Computed values

compound; system; method; nearest-neighbor Pd-O distance (charge state -3) [angstrom]; displacement of Pd from the lattice site in charge state -3 [angstrom]; nearest-neighbor Pd-O distance (charge state -4) [angstrom]; displacement of Pd from the lattice site in charge state -4 [angstrom]
m-HfO2; palladium dopant on a hafnium site (Pd_Hf); DD-RSH-CAM; 2.09; 0.70; 1.95; 1.25